DFT results

Co8CuGa2Ge7Ta9 (space group I-4m2, tetragonal) was studied in r²SCAN, where its ρ equals 11.33 g cm⁻³, its energy above the lowest-energy combination of other phases equals 34 meV per atom and its cohesive energy per atom equals 5.82 eV/atom.